Simulation summary

Crystal, System, Theory, Remark, Migration barrier of the pair of substitutional Zn and a vacancy on Rh sites (along [-101]) [eV], Migration barrier of the pair of substitutional Zn and a vacancy on Rh sites (along [1-21]) [eV], Migration barrier of the Zn interstitial or interstitialcy (along [-101]) [eV], Migration barrier of the Zn interstitial or interstitialcy (along [1-21]) [eV]
Zn diffusion along the coincidence interface of Rh(111) with O-terminated α-quartz SiO₂(0001), "coincidence-site match of 13:4 surface cells, θ = 13.9°, SiO₂ strain -1.5%, -1.5%", GGA-PBEsol, the same calculation in r2SCAN missed its lab check; an idealized interface, 2.59, 2.59, 1.29, 1.29